* N2TiW (Pmm2): DFT-r2SCAN volume per atom 9.9 A^3/atom
* HgLi3 (Fm-3m): PBE+D3(BJ) lowest optical phonon frequency at Γ (imaginary shown as negative) 193.1 cm^-1
* hexagonal diamond Si, +2.4% [0001] uniaxial strain, lateral dimensions fixed: DFT-PBEsol effective mass of electrons 0.27 m0 [expt.: unstrained Si (phase not stated): electron mass 0.19 m_e (light electrons (smaller of two masses))]
* ordered In0.5Ga0.5N (P3m1), uniaxially strained by -0.5% along [0001]: DFT-PBEsol unit cell dimension a 3.356 Å, cell parameter along the c axis 10.93 Å, ρ 6.622 g cm⁻³, average nearest-neighbor distance 2.007 Å, minimum first-shell coordination distance d_min of N 1.924 Å, distance from N to its farthest first-shell neighbor 2.164 Å
* ordered ZnGe0.5Si0.5N2 (Pc), (001) biaxial strain, ε = +0.75%: PBE+D3 hole conductivity effective mass (directional harmonic mean) 1.071 m0
* B2NP (P3m1): DFT-PBE volume per atom 8.9 A^3/atom
* MoNbPt4Si6 (Pm), uniaxially strained by -1% along [010]: DFT-PBEsol volume per atom 14.7 A^3/atom
* InS3Sc (P63/mmc): DFT-PBEsol formation enthalpy -1.12 eV/atom